Computed values

| compound | space group | theory | small-sphere absorption in water over the 400–700 nm range [μm²/μm³] | small-sphere absorption in water over the 700–1350 nm range [μm²/μm³] |
|---|---|---|---|---|
| ErAg2In | Fm-3m | DFT-r2SCAN | 18 | 6.0 |